Computed values

Sc4As2Se3 [C2/m, No. 12] | MACE-MPA-0+D3(BJ) (machine-learned potential) | mean atomic volume: 22 Å^3/atom
LaPtAlO6 [P312, No. 149] | r²SCAN | theoretical energy gap: 0.0 eV
In5GaAs3Sb3 [Pmm2, No. 25], +1.5% equibiaxial strain in (100) | HSE | theoretical energy gap: 0.0 eV
FrCsAu6Se4 [C2/m] | HSE | theoretical direct band gap: 3.034 eV
InCo4NiSe8 [F-43m, No. 216] | GGA-PBEsol | mean atomic volume: 18 Å^3/atom
TiCu2 [Cmcm, No. 63] | EAM (force field) (remark: doubtful: it relaxed to a cell whose proportions differ from the given one's by over 8%) | mean atomic volume: 14 Å^3/atom
AgMnZnAsTe4 [I-4] | evGW0@r2SCAN | theoretical energy gap: 1.4 eV
ZrSc2Pt3In3 [Amm2, No. 38] | HSE12 | theoretical energy gap: 0.0 eV
InGaSe3 [P6_3/mmc, No. 194] | HSE03 | theoretical energy gap: 0.0 eV
ZrVSi2O7 [C2, No. 5], alternating spin-up and spin-down (010) planes | GGA-PBEsol | largest atomic spin magnetic moment: 2.481 Bohr magnetons | energy difference E − EFM (reference initialized as FM): -6.90 meV per V atom
RbScGaF7 [Imma, No. 74] | vdW-DF2 (remark: doubtful: it includes the strain energy of another functional's geometry) | configurational energy (Amm2 ordering taken as zero): -6.235 meV atom⁻¹
Ni3B2 [Immm, No. 71], uniaxially strained by -2% along [001] | r²SCAN | mean atomic volume: 8 Å^3/atom
InSbSe2 [R-3m, No. 166] | PET-OMat-S (machine-learned potential) | mean atomic volume: 28 Å^3/atom
Ca2Ir4ZnGe3 [P-4m2, No. 115] | GGA-PBEsol | lowest zone-centre optic mode frequency (negative when imaginary): 50.68 cm-1
MgCd2Zn3Te6 [P3m1] | GGA-PBEsol | mean atomic volume: 31 Å^3/atom
C8H10Sb2 [P2_1/c, No. 14] | rVV10 (remark: without LO-TO splitting) | ω_max(Γ): 2965 cm-1
Au9AlSn2 [P4/mmm, No. 123] | SCAN | density of states within about 0.4 eV of the Fermi energy: 0.328 states/eV per atom
Pb3SnCd2Te6 [P3m1, No. 156] | HSE (remark: doubtful) | theoretical direct band gap: 0.984 eV
Ce2Pt4ZnSn3 [P-4m2, No. 115], -0.75% equibiaxial strain in (110) | SOGGA11 | density of states within about 0.2 eV of the Fermi energy: 1.972 states/eV per atom | spin polarization near EF: 61.69 % | largest atomic spin magnetic moment: 0.666 Bohr magnetons
alpha-ruthenium(III) iodide [R-3, No. 148] | PBEsol+SOC | density of states within about 0.2 eV of the Fermi energy: 1.117 states/eV per atom
Mg3MnO4 [Cmmm, No. 65] | HSE (remark: not the ground state) | CBM effective mass: 0.34 m0
MgZrRhIn [F-43m, No. 216] | r²SCAN | C44: 83.55 GPa | Poisson's ratio from the Hill-averaged bulk and shear moduli: 0.324 | vL (polycrystal): 4.969 km/s | transverse sound velocity vt of the polycrystalline aggregate: 2.536 km/s | θD from the mean sound velocity: 323.1 K
RbLiCdSe2 [I-4m2, No. 119] | vdW-DF3-opt2 | heat of formation: -1.1 eV/atom
Sc2Mn4SiGeC2 [Amm2, No. 38] | r2SCAN+rVV10 | density of states within about 0.2 eV of the Fermi energy: 0.408 states/eV per atom | spin polarization near EF: -14.11 % | largest atomic spin magnetic moment: 1.853 Bohr magnetons